Simulation summary

Crystal	Case	Method	Remark	Result
clean Ru(0001) surface	inhibitor layer of p-toluidine (bound by toluidine → C7H8N* + ½ H2), in-plane cell area 1.57 nm²	optB88-vdW//r2SCAN+rVV10	r2SCAN+rVV10 missed its lab check on layers' densities and losses	coverage-dependent reaction energy per added molecule (0 to 0.6 molecules per nm²) -2.37 eV; coverage-dependent reaction energy per added molecule (0.6 to 1.3 molecules per nm²) -2.24 eV; coverage-dependent reaction energy per added molecule (1.3 to 1.9 molecules per nm²) -2.18 eV; coverage-dependent reaction energy per added molecule (1.9 to 2.5 molecules per nm²) -0.24 eV
methyl-functionalized amorphous SiO2 (model of SiOCH) with 2.8 Si-CH3/nm² and 1.4 OH/nm²	inhibitor layer of hexafluoroacetylacetone (enol) (bound by Hhfac + OH* → C5HO2F6* + H2O), in-plane cell area 1.45 nm²	r2SCAN+rVV10	this method missed its lab check on layers' densities and losses; another form might fill its gaps; one patch of a glass that a learned potential made; the slab may have a lower form; this layer may not form	coverage-dependent reaction energy per added molecule (0 to 0.7 molecules per nm²) 0.10 eV; coverage-dependent reaction energy per added molecule (0.7 to 1.4 molecules per nm²) 0.98 eV
bare TiN(100) slab	inhibitor layer of pyridine (bound by pyridine → C5H4N* + ½ H2), in-plane cell area 1.78 nm²	r2SCAN+rVV10	this method missed its lab check on layers' densities and losses; its electronic state is in doubt	coverage-dependent reaction energy per added molecule (3.4 to 3.9 molecules per nm²) -0.88 eV; coverage-dependent reaction energy per added molecule (3.9 to 4.5 molecules per nm²) -0.56 eV; coverage-dependent reaction energy per added molecule (4.5 to 5 molecules per nm²) -0.28 eV
bare m-WO3(001) surface	ordered monolayer of the thiol C12H23F3S (R-SH → RS* + H*, R = 12,12,12-trifluorododecyl, H* on a surface anion)	rev-vdW-DF2	not checked against measurements; a small difference, which magnifies errors; at one density or more, protons moved, so the layer isn't quite the equation's product	grafting energy per additional molecule between grafting densities of 1.84 and 3.69 nm⁻² (negative = favourable) -1.9 eV
bare Mo(110) surface	ordered monolayer of the phosphonic acid C12H11O3P (R-PO(OH)2 → RPO3H* + ½ H2, R = biphenyl-4-yl)	optB88-vdW on rev-vdW-DF2 geometries	not checked against measurements; a small difference, which magnifies errors	grafting energy per additional molecule between grafting densities of 3.58 and 4.09 nm⁻² (negative = favourable) -3.6 eV; grafting energy per additional molecule between grafting densities of 4.09 and 4.77 nm⁻² (negative = favourable) -5.7 eV
bare W(110)	inhibitor layer of methoxytrimethylsilane (bound by SiMe3(OMe) → SiC4H11O* + ½ H2), 1.48 nm² cell	rev-vdW-DF2//r2SCAN+rVV10	r2SCAN+rVV10 missed its lab check on layers' densities and losses	coverage-dependent reaction energy per added molecule (0 to 0.7 molecules per nm²) -1.11 eV; coverage-dependent reaction energy per added molecule (0.7 to 1.3 molecules per nm²) -1.00 eV
a-HfO2 with 6.7 F/nm²	inhibitor layer of butanethiol (bound by BuSH + F* → C4H9S* + HF), in-plane cell area 1.19 nm²	optB88-vdW//r2SCAN+rVV10	r2SCAN+rVV10 missed its lab check on layers' densities and losses; one patch of a glass that a learned potential made; sensitive to the site; the slab has a lower form; this layer may not form	coverage-dependent reaction energy per added molecule (0 to 0.8 molecules per nm²) -0.01 eV; coverage-dependent reaction energy per added molecule (0.8 to 1.7 molecules per nm²) 0.18 eV; coverage-dependent reaction energy per added molecule (1.7 to 2.5 molecules per nm²) 0.05 eV; coverage-dependent reaction energy per added molecule (2.5 to 3.3 molecules per nm²) 0.53 eV
bare (10-10) surface of AlN	ordered monolayer of the thiol C12H26S (R-SH → RS* + H*, R = dodecyl, H* on a surface anion)	optB88-vdW on rev-vdW-DF2 geometries	not checked against measurements; a small difference, which magnifies errors	grafting energy per additional molecule between grafting densities of 2.59 and 3.24 nm⁻² (negative = favourable) -4.4 eV; grafting energy per additional molecule between grafting densities of 3.24 and 4.32 nm⁻² (negative = favourable) -4.4 eV